MACE-MPA-0 (machine-learned potential) predicts that Ni2 Rh1 Ta1 (I$\bar{4}$m2, no. 119) has an elastic constant C$_{44}$ of 126.2 GPa, a polycrystalline Poisson's ratio ν (Hill average) of 0.303, a longitudinal sound speed in the polycrystalline material of 5.436 km s⁻¹, an aggregate shear-wave velocity V$_S$ of 2.889 km s⁻¹ and an elastic Debye temperature θ$_D$ of 405.0 K.
PET-OMat-S (machine-learned potential) predicts that Au1 Ge1 Sr1 Zn2 (I4mm, no. 107) has an elastic constant C$_{44}$ of 24.38 GPa, a polycrystalline Poisson's ratio ν (Hill average) of 0.338, a longitudinal sound speed in the polycrystalline material of 3.395 km s⁻¹, an aggregate shear-wave velocity V$_S$ of 1.680 km s⁻¹ and an elastic Debye temperature θ$_D$ of 202.7 K.